{"formula": "C2H8N4O3", "sg": "P21/c", "case": "at 0.5 GPa", "xc": "PET-OMat-S+D3(BJ) (machine-learned potential)", "lowest Γ-point phonon frequency excluding acoustic modes (imaginary reported as negative) [1/cm]": 55.87}
{"formula": "Hf₄BO₃", "sg": "Pm3̄m", "xc": "SevenNet-0 (machine-learned potential)", "lowest Γ-point phonon frequency excluding acoustic modes (imaginary reported as negative) [1/cm]": -160.7}
{"formula": "Ca₂MgAg₄Al₃", "sg": "P4̄m2", "xc": "HSE06", "lowest Γ-point phonon frequency excluding acoustic modes (imaginary reported as negative) [1/cm]": 48.55}
{"formula": "Sc₄C", "sg": "Cmce", "xc": "SevenNet-0 (machine-learned potential)", "lowest Γ-point phonon frequency excluding acoustic modes (imaginary reported as negative) [1/cm]": 31.90}
{"formula": "Nb₂FeNi₉", "sg": "P4/mmm", "xc": "PBEsol", "lowest Γ-point phonon frequency excluding acoustic modes (imaginary reported as negative) [1/cm]": 103.2}
{"formula": "BiPTe3", "sg": "R3m", "xc": "rVV10", "lowest Γ-point phonon frequency excluding acoustic modes (imaginary reported as negative) [1/cm]": -48.45}
{"formula": "LaGaH4F2", "sg": "I4/mmm", "xc": "PBEsol", "lowest Γ-point phonon frequency excluding acoustic modes (imaginary reported as negative) [1/cm]": -273.7}
{"formula": "CoNi₂Pt₃Al₆", "sg": "Pm", "xc": "MACE-MPA-0 (machine-learned potential)", "lowest Γ-point phonon frequency excluding acoustic modes (imaginary reported as negative) [1/cm]": 68.81}
{"formula": "hexagonal La₂O₂S", "sg": "P3̄m1", "case": "+4.5% biaxial strain in the (0001) plane, other dimensions held", "xc": "LDA", "lowest Γ-point phonon frequency excluding acoustic modes (imaginary reported as negative) [1/cm]": 96.42}
{"formula": "HgB₄O₇", "sg": "Cmcm", "xc": "PBEsol", "lowest Γ-point phonon frequency excluding acoustic modes (imaginary reported as negative) [1/cm]": 79.23, "average high-frequency dielectric constant": 3.729, "static refractive index n(0) averaged over directions": 1.931}
{"formula": "Sc₄ZnCdGa₂", "sg": "P4/mmm", "xc": "SevenNet-0 (machine-learned potential)", "lowest Γ-point phonon frequency excluding acoustic modes (imaginary reported as negative) [1/cm]": 38.29}
{"formula": "ScRuZn5", "sg": "P4/mmm", "xc": "PET-OMat-S (machine-learned potential)", "lowest Γ-point phonon frequency excluding acoustic modes (imaginary reported as negative) [1/cm]": 50.67}
{"formula": "Ti₅C₄N", "sg": "Immm", "xc": "MACE-MPA-0 (machine-learned potential)", "lowest Γ-point phonon frequency excluding acoustic modes (imaginary reported as negative) [1/cm]": 188.5}
{"formula": "C2H2N6O4", "sg": "P21/c", "case": "at 1.5 GPa", "xc": "r2SCAN+D3(BJ)", "lowest Γ-point phonon frequency excluding acoustic modes (imaginary reported as negative) [1/cm]": 46.54}
{"formula": "C₁₀H₈Br₂Fe", "sg": "P2₁", "case": "at 2 GPa", "xc": "r2SCAN+D3(BJ)", "lowest Γ-point phonon frequency excluding acoustic modes (imaginary reported as negative) [1/cm]": 41.77}
{"formula": "PaRu₂In", "sg": "Fm3̄m", "case": "+1.6% biaxial strain in the (001) plane", "xc": "PET-MAD-S 1.6 (machine-learned potential)", "lowest Γ-point phonon frequency excluding acoustic modes (imaginary reported as negative) [1/cm]": 94.90}
{"formula": "Mn₅Co₆Ga", "sg": "Cmmm", "xc": "PBEsol", "lowest Γ-point phonon frequency excluding acoustic modes (imaginary reported as negative) [1/cm]": 129.6}
{"formula": "Hf₂Ti₂IrCu", "sg": "P4/mmm", "xc": "HSE06", "lowest Γ-point phonon frequency excluding acoustic modes (imaginary reported as negative) [1/cm]": 75.90}
{"formula": "BaLaS₂Cl", "sg": "P4/nmm", "xc": "PET-MAD-S 1.6 (machine-learned potential)", "lowest Γ-point phonon frequency excluding acoustic modes (imaginary reported as negative) [1/cm]": 29.65}
{"formula": "Ru4PtCu3Al8", "sg": "Amm2", "xc": "PET-OMat-S (machine-learned potential)", "lowest Γ-point phonon frequency excluding acoustic modes (imaginary reported as negative) [1/cm]": 81.81}
{"formula": "LaCdSbS", "sg": "R3̄m", "xc": "MACE-MPA-0 (machine-learned potential)", "lowest Γ-point phonon frequency excluding acoustic modes (imaginary reported as negative) [1/cm]": 28.41}
{"formula": "InAl5As4Bi2", "sg": "P3m1", "xc": "PBEsol", "lowest Γ-point phonon frequency excluding acoustic modes (imaginary reported as negative) [1/cm]": 18.34}
{"formula": "RbNbP₂O₈", "sg": "C2/m", "xc": "PBEsol", "lowest Γ-point phonon frequency excluding acoustic modes (imaginary reported as negative) [1/cm]": 20.85, "average high-frequency dielectric constant": 3.201, "static refractive index n(0) averaged over directions": 1.789}
{"formula": "RuCu₅Al", "sg": "R3m", "xc": "PET-OMAD-S (machine-learned potential)", "lowest Γ-point phonon frequency excluding acoustic modes (imaginary reported as negative) [1/cm]": 51.77}